A Si atom (bonded to 1 O at 1.63 Å, 2 N at 1.71 to 1.72 Å and 1 Si at 2.42 Å; 1.4 Å from the defect's centre; 1.0 Å into the amorphous Si4O5N2 from the interface) at an N vacancy (charge 0; spin moment 1 μB; 0.4 Å into the amorphous Si4O5N2 from the interface) in a stack of Si4O5N2-on-silicon system with (001) substrate orientation was studied in HSE06 hybrid DFT (remark: one small model of the interface), where its IAO-derived net atomic charge q(Si) in the ground state equals 1.20 e.